Computed values

DFT (PBEsol) run on ordered Ga0.25Al0.75As (Amm2), uniaxial strain ∥ [100]: +1.5% finished: lattice constant a = 4.074 Å, lattice constant b = 8.020 Å, lattice constant c = 11.25 Å, density = 4.070 g/cm³, mean distance to the nearest neighbour = 2.456 Å, shortest distance from Ga to its first shell of neighbours = 2.458 Å
r2SCAN meta-GGA run on Au2NiSn (F-43m) finished: density of states within about 0.2 eV of the Fermi level = 0.497 states/eV per atom, mean Fermi velocity = 7.038 10⁵ m/s